formula	symmetry	theory	result
BiPd	P2₁3	r²SCAN	net magnetization 0.0 Bohr magnetons per atom
MoK₃N₃	C2/m	PBE	calculated smallest direct band-gap energy Eg,dir 1.34 eV
AlBO₃	P2₁/c	HSE06	calculated band gap Eg 8.0 eV
SrEuSe2	P63mc	r²SCAN	net magnetization 1.8 Bohr magnetons per atom
Mo₃CsTe₆	P2₁/m	HSE06	calculated band gap Eg 0.0 eV
La2AsTe	P63/mmc	r²SCAN	net magnetization 0.0 Bohr magnetons per atom
NiCo2TiO5	P1	r²SCAN+U	net magnetization 0.7 Bohr magnetons per atom
SnMnTi	Cmmm	r²SCAN	net magnetization 0.8 Bohr magnetons per atom